First-principles data

Calculations on a surface Cu atom (bonded to 12 Cu, and to N of the adsorbate; 1.7 Å below the adsorbate-free surface's top heavy atom) beside adsorbed atomic N on bare Cu(100) surface (adsorption density 0.99 nm⁻²) with PBEsol ΔSCF on r2SCAN+rVV10 geometries yield a core-level Cu 2p3/2 binding energy (from the Fermi level, calibrated to one measured line) of 932.71 eV and a core-level Cu 2p3/2 binding-energy shift (relative to the substrate's own line) of -0.10 eV.